* RhSi (Pnma), La migration by the vacancy mechanism, on Si's site, paired with a vacancy of Si, axes b < a < c: PBEsol on r2SCAN geometries (remark: the same calculation in r2SCAN missed its lab check; may not be converged with the cell's size) activation energy of diffusion at a fixed vacancy concentration 0.24 eV
* hafnium monocarbide (HfC) (Fm$\bar{3}$m, no. 225), Pd diffusing by the vacancy mechanism, replacing carbon, with a carbon-site vacancy as its partner: optB86b-vdW on r2SCAN geometries (remark: the same calculation in r2SCAN missed its lab check) activation energy of diffusion at a fixed vacancy concentration 3.44 eV
* rhodium aluminide (RhAl) (Pm$\bar{3}$m, no. 221), Nb diffusing by the vacancy mechanism, replacing aluminum, with an aluminum-site vacancy as its partner: PBEsol on r2SCAN geometries (remark: the same calculation in r2SCAN missed its lab check) activation energy of diffusion at a fixed vacancy concentration 2.81 eV
* Ti$_{2}$CN (I4$_{1}$/amd, no. 141), La diffusing by the vacancy mechanism, ordered compound, not a random alloy, X_Ti–V_Ti pair (X = migrating atom): RPBE on r2SCAN geometries (remark: the same calculation in r2SCAN missed its lab check) activation energy of diffusion at a fixed vacancy concentration 3.49 eV